First-principles data

PtAu3Pd3Al (C2/c) by HSE → density of states within about 0.4 eV of the Fermi level 0.275 states/eV per atom